melilite-type Ba2ZnGe2O7, electrons by r2SCAN with spin–orbit coupling => Seebeck coefficient α for a doping density of 1e+18/cm³ at 900 K -518 uV/K, Seebeck coefficient α for a doping density of 1e+19/cm³ at 900 K -322 uV/K, Seebeck coefficient α for a doping density of 1e+20/cm³ at 900 K -144 uV/K